DFT results

Calculations on the abstraction reaction Co(TMEDA)Cl2 + O -> Co(CH3N(CH2)CH2CH2N(CH3)CH3)Cl2 + OH (gas phase) (tmeda: tetramethylethylenediamine) with transition-state theory with Eckart tunneling on r²SCAN-D4//ωB97X-D3(BJ) (remark: not checked against measurements; a far lower saddle may exist; overstated, as the saddle lies below the reactants; the pair may be trapped as a complex) yield a log10 of the rate constant in cm³ molecule⁻¹ s⁻¹ (100 °C, quartet path, high-pressure limit) of -9.2, a log10 of the rate constant in cm³ molecule⁻¹ s⁻¹ (200 °C, quartet path, high-pressure limit) of -9.2, a log10 of the rate constant in cm³ molecule⁻¹ s⁻¹ (300 °C, quartet path, high-pressure limit) of -9.2 and a log10 of the rate constant in cm³ molecule⁻¹ s⁻¹ (400 °C, quartet path, high-pressure limit) of -9.1.
With transition-state theory with Eckart tunneling on r²SCAN-D4//ωB97X-D3(BJ), we obtain for the bimolecular gas-phase exchange GeCl4 + In(CH3)3 → GeCl3CH3 + In(CH3)2Cl (remark: not checked against measurements) a log10 of the rate constant in cm³ molecule⁻¹ s⁻¹ (100 °C, high-pressure limit) of -24.3, a log10 of the rate constant in cm³ molecule⁻¹ s⁻¹ (200 °C, high-pressure limit) of -22.4, a log10 of the rate constant in cm³ molecule⁻¹ s⁻¹ (300 °C, high-pressure limit) of -21.2 and a log10 of the rate constant in cm³ molecule⁻¹ s⁻¹ (400 °C, high-pressure limit) of -20.3.